- (101) face of alpha-cristobalite SiO2 carrying 4.9 hydroxyls per square nanometre as single silanols, C atom (in C2H6Al; bonded to 3 H and Al; one of 2 alike) of the adsorbed product of the step O-SiMe3* + Al2Me6 → O-Al2Me5* + SiMe4 (earlier: SiMe3(NMe2) binds at O-H and loses NMe2 as HNMe2), adsorbed at a surface density of 0.61 × 10¹⁴ per cm²: PBEsol ΔSCF on r2SCAN+rVV10 geometries (remark: its lab check passed, but had no case like this; the product may have lower forms) C 1s BE (vs. E_vac of the adsorbate-free surface, one-point calibration to experiment) 289.02 eV
- gaseous NiCl2(C2H4), name: dichloro(ethylene)nickel: ωB97M-V//ωB97X-D3(BJ) spin degeneracy of the electronic ground state 3
- defect complex of an oxygen vacancy and an added sulfur atom near the a-Al2O3/a-InGaZnO4 heterointerface, 0.6 Å from interface 1 on the amorphous Al2O3 side: r2SCAN (remark: one site in one model; includes a wider rearrangement of the stack; its depth differs with its charge; the same calculation in HSE06 missed its lab check) (+4/+2) charge transition level above the a-InGaZnO4 VBM 0.84 eV
- glassy InGaZnO4, O atom (bonded to 1 In, 1 Ga and 1 Zn; 3.16 Å from the defect) at interstitial H (charge -1; as H on metal; nearest metals Zn at 1.6 Å, Zn at 1.7 Å, Ga at 2.5 Å, Ga at 2.8 Å and In at 3.5 Å): HSE06 on r2SCAN geometries (remark: such values missed their lab check; a learned potential made the glass; usually not the lowest form at this charge; includes a lasting rearrangement of the glass) nuclear quadrupole coupling constant C_Q of ¹⁷O 5.54 MHz
- LiNbO3-type LiTaO3, Gd incorporated on the Li sublattice: DD-RSH-CAM (remark: 4f levels left out) charge-state transition level (+/2+) referenced to the VBM 6.21 eV, charge-state transition level (+/2+) under the CBM 0.41 eV
- trivalent Si center back-bonded to two Si atoms and one O atom near the Si(001)/HfSiO4 interface, 0.6 Å into the Si from interface 2, the lower (001) face of Si against HfSiO4, total charge 0, reaction: Si• + H2 → Si-H + H: RPBE (remark: one path at one site in one model; the released atom ends up bonded, not free; the same calculation in HSE06 missed its lab check) E_IS − E(DB⁰) − E(H2, gas) 0.42 eV, energy at the top of the minimum-energy path relative to the unreacted neutral dangling bond and isolated H2 1.11 eV, FS energy referenced to the separated reactants, neutral dangling bond and gas-phase H2 0.29 eV, reaction energy referenced to isolated reactants, with the products fully separated 1.34 eV
- pair of neutral Ne and Na atoms in vacuum, state: lowest found, energy reference: free atoms: scalar-relativistic ωB97M-V (remark: not checked against measurements) E_int at R = 0.35 Å 787.8 eV, E_int at R = 0.4 Å 554.5 eV, E_int at R = 0.45 Å 400.0 eV, E_int at R = 0.5 Å 295.9 eV, E_int at R = 0.6 Å 175.3 eV, E_int at R = 0.7 Å 116.1 eV
- an isolated pair of neutral S and Re atoms, lowest electronic state found, the interaction energy over the bare nuclei's repulsion: scalar-relativistic r2SCAN (remark: not checked against measurements) Coulomb screening factor for atoms 0.6 Å apart 0.0316, Coulomb screening factor for atoms 0.7 Å apart 0.0217, Coulomb screening factor for atoms 0.8 Å apart 0.0152, Coulomb screening factor for atoms 0.9 Å apart 0.0105
- CoAl (#221), freestanding nanowire (growth direction [100], diameter 0.78 nm), 12 atoms/cell, cell formula Al6Co6: PBEsol mean bond-length relaxation (d_relaxed − d_ideal)/d_ideal from the ideal cut -1.2 %, maximum wire width measured from nucleus to nucleus 6.9 angstrom
- monoclinic HfO2 (#14), N incorporated on the O sublattice adjacent to Al incorporated on the Hf sublattice, charge +1, spin 1/2, on the O site with 3 Hf at a mean 2.08 Å, about C1 symmetry, nucleus: Hf with 7 O at 2.03 to 2.27 Å, 4.38 Å from the atom with the most spin: PBEsol on HSE06 geometries (remark: this charge is never the stable one; the isotropic part lacks core polarization) isotropic hyperfine coupling constant of ¹⁷⁷Hf 5.01 MHz, ¹⁷⁷Hf anisotropic hyperfine parameter b (A∥ = a + 2b) 0.53 MHz
- (2×1)-reconstructed Si(100) surface with each dimer atom capped by a single F, etch step (*Si)SnF3 + HF(g) → *SiH + SnF4(g) (HF breaking the last Sn-Si back bond; once the site has reacted with 2 F2; Sn in place of the reacting Si atom), A_cell = 1.18 nm²: r2SCAN+rVV10 Sn-F distance at the transition state (a bond that the reaction forms) 2.17 Å, Si-H distance at the transition state (a bond that the reaction forms) 1.77 Å, fluorine–hydrogen separation in the transition state for the bond that breaks 1.28 angstrom, tin–silicon separation in the transition state for the bond that breaks 2.84 angstrom, lower limit on the imaginary-mode frequency ν_i at the saddle point 1052 cm⁻¹
- the gas-phase protolysis MoCp(CO)2(NO) + HCOOH → Mo(HCOO)(CO)2(NO) + CpH: ωB97M-V//ωB97X-D3(BJ) κ_Eckart (highest TS, 100 °C) 3.6, κ_Eckart (highest TS, 200 °C) 2.2, κ_Eckart (highest TS, 300 °C) 1.7, κ_Eckart (highest TS, 400 °C) 1.5
- gas-phase reaction Co(acac)2 + H2 → CoH(acac) + Hacac, acac: acetylacetonato: ωB97M(2)//PBE0-D3(BJ) (remark: not checked against measurements; the saddle lies below the separated products; oxidative addition wasn't searched) ΔH^‡ at 298 K for one step, referenced to isolated reactants 132.8 kJ mol⁻¹
- amorphous oxide of Ga and Zn in the atomic ratio 1:5, O atom (neighbours Ga at 1.85 Å (which has 3 O), Ga at 1.93 Å (5 O), Zn at 2.10 Å (4 O), Zn at 2.20 Å (4 O); 2.34 Å from the defect) at an O vacancy holding one H (charge 0; as H on metal; the missing O was bonded to 1 Ga and 3 Zn; nearest metals Ga at 1.7 Å, Zn at 2.1 Å, Zn at 2.1 Å, Zn at 2.5 Å and Ga at 3.2 Å): HSE06 on r2SCAN geometries (remark: a learned potential made the glass; this form is never the stable one in HSE06) s-orbital spin population in the atom's PAW sphere 0.007 electrons, n_p↑ − n_p↓ within the atomic PAW sphere 0.064 electrons
- wurtzite Al0.75Sc0.25N doped with 16.7% La on the cation sites, (0001) thin film under +2% biaxial strain, one quasirandom Al28Sc12La8N48 supercell: LDA (remark: the same calculation in r2SCAN+rVV10 missed its lab check) ion-clamped dielectric constant perpendicular to c 6.25, high-frequency dielectric constant parallel to the c axis 6.40
- Ruddlesden-Popper Sr3Ti2O7 with 1 Pb for Sr in 2 formula units, stress-free, space group P1, the ideal Ruddlesden-Popper cell's axes a ≤ b, single domain at 0 K and fixed strain: r2SCAN+rVV10 with its own Born charges and ε∞ (remark: this method missed its lab check; the cell is polar, so this may be a frozen ferroelectric's response) static ε_r (E ∥ a) 181, static dielectric tensor component ε_bb 117, static ε_r along c 42.6
- amorphous oxide of In and Ga in the atomic ratio 1:1, O atom (bonded to 2 In and 1 Ga; 2.94 Å from the defect) at an O vacancy (charge +2; the missing O was bonded to 2 In and 1 Ga; nearest metals In at 2.2 Å, In at 2.4 Å, Ga at 2.8 Å, Ga at 3.1 Å and Ga at 3.4 Å): HSE06 on r2SCAN geometries (remark: such values missed their lab check; a learned potential made the glass; includes a lasting rearrangement of the glass) nuclear quadrupole coupling constant C_Q of ¹⁷O 6.34 MHz
- Gd/Nb co-substituted Pca2₁ ZrO2 (Gd on 3.12% of cation sites, Nb on 3.12% of cation sites), zero stress, one Zr30GdNbO64 special quasirandom structure (SQS): r2SCAN (remark: not checked against measurements) mean electronic dielectric constant 5.06
- amorphous indium gallium zinc oxide with an atomic ratio of In:Ga:Zn = 5:1:6, O atom (neighbours Zn at 2.01 Å (which has 5 O), In at 2.12 Å (6 O), In at 2.17 Å (6 O), In at 2.23 Å (5 O); 2.52 Å from the defect) at an O vacancy holding two H (charge 0; as two H on metals; the missing O was bonded to 1 In, 1 Ga and 1 Zn; nearest metals Zn at 1.9 Å, Ga at 1.9 Å, In at 2.3 Å, Zn at 3.4 Å and Zn at 3.5 Å): r2SCAN ΔSCF (remark: not checked against measurements; a learned potential made the glass) ΔE_B(O 1s) with respect to the pristine-film O average -0.39 eV
- LaNi2Si (#166), (10-10) surface orientation, [-12-10] transport direction, no grain boundaries, purely diffuse surface scattering: r2SCAN + a Boltzmann size-effect model (remark: not checked against measurements; its bulk resistivity comes from a calculation that missed its lab check) resistivity at 295 K for a film thickness of 5 nm 23.6 micro-ohm cm, resistivity at 295 K for a film thickness of 10 nm 17.8 micro-ohm cm, resistivity at 295 K for a film thickness of 20 nm 14.8 micro-ohm cm
- clean bixbyite In2O3(111), reaction In(dmae)2* + Hdmae(g) → In(dmae)3* + H* (on O) (dmae = 2-dimethylaminoethoxide) at a top In atom (originally bonded to 5 O), 1.78 nm² slab cell: ωB97M-V//r2SCAN+rVV10 (remark: not checked against measurements; a state may be metastable; crowded by its periodic images; the last uptake includes an O atom's return to its site) energy of reaction for ligand uptake -0.89 eV
- clean W(110), isopropanol adsorbed, in-plane cell area 1.13 nm²: transition-state theory on optB88-vdW//r2SCAN+rVV10 (remark: not checked against measurements) molecular desorption activation energy from the local Arrhenius slope at 250 °C 0.99 eV, log10 of the rate coefficient for molecular desorption in s⁻¹ at 150 °C 4.5, log10 of the rate coefficient for molecular desorption in s⁻¹ at 250 °C 6.8, log10 of the rate coefficient for molecular desorption in s⁻¹ at 350 °C 8.3, log10 of the rate coefficient for molecular desorption in s⁻¹ at 450 °C 9.4
- dissociative electron ionisation of an isolated Fe(CO)2(NO) molecule into Fe(CO)2⁺, neutral NO and 2 outgoing electrons: r2SCAN-D4//ωB97X-D3(BJ) (remark: not checked against measurements) thermochemical threshold at 0 K 9.64 eV
- free-standing pristine monolayer 1T-TiS2: r2SCAN+rVV10 work function 5.98 eV
- Si2N2O with an amorphous structure, reaction Si-O + NH3 → Si-NH2 + H-O of one molecule with one Si-O bond, one bond chosen as representative, 1.64 Å long, coordination 1 O + 3 N at the attacked Si and 2 Si at the leaving O, angle at that O 114°: rev-vdW-DF2 on r2SCAN+rVV10 geometries (remark: the same calculation in r2SCAN+rVV10 missed its lab check on reaction energies; a learned potential made the glass; other bonds change too; the attacked bond doesn't fully break) reaction energy ΔE referenced to the isolated molecule and the bare glass, negative if favorable 1.41 eV
- a free-standing (001) film of 2 cation layers cut from polar orthorhombic (Pca21) Hf0.5Zr0.5O2, polar axis c, Hf and Zr in alternate planes, with 2 H2O taken up on each face per 26 Å² cell: r2SCAN+rVV10 (remark: not checked against measurements; it may have no barrier to the lower form; only metastable) cation interlayer distance d_1,2, counted from the positive polar face 2.603 angstrom
- the reaction C2H2* → CHC* + H* on Ni-terminated δ-Ni2Si(100) (axes b < a < c): r2SCAN+rVV10//rev-vdW-DF2 (remark: not checked against measurements) reaction energy relative to isolated adsorbed species, without coadsorbate interactions 0.60 eV
- the reaction MoBr4* + SiCl3* → MoBr3* + SiBrCl3* on Si-terminated Mo3Si(110): RPBE//rev-vdW-DF2 E_a relative to separately adsorbed reactants 0.97 eV
- clean InP(001) with the (2×4) mixed-dimer reconstruction, reaction Zn(C2H5)2(g) → ZnC2H5* + C2H5* (dissociative adsorption; ZnC2H5 goes to the P atom and C2H5 to the In atom) at the two atoms of one dimer (bare In and bare P), in-plane supercell area 2.77 nm²: r2SCAN+rVV10 (remark: this method missed its lab check on barriers; no saddle was found; the barrier from the intact adsorbed state is unknown) activation barrier from the start of the path 0.00 eV
- Nb_Ti in free-standing monolayer TiS3: HSE06 (remark: such values missed their lab check) charge-state transition level (0/+) referenced to the VBM 0.40 eV, charge-state transition level (0/+) under the CBM 0.69 eV, defect level ε(+1/0) with respect to the vacuum level -5.36 eV
- gas-phase ion-pair formation e⁻ + GeCl2(NEt2) → GeCl(NEt2)⁺ + Cl⁻ + e⁻: B2GP-PLYP-D3(BJ)//ωB97X-D3(BJ) (remark: not checked against measurements) thermochemical threshold at 0 K 6.64 eV
- Ta(NH)I* → TaI* + NH* on TaN(10-11) (ε phase, N-term.): r2SCAN+rVV10//rev-vdW-DF2 (remark: this method puts whole depositions too far uphill) reaction energy relative to isolated adsorbed species, without coadsorbate interactions 0.39 eV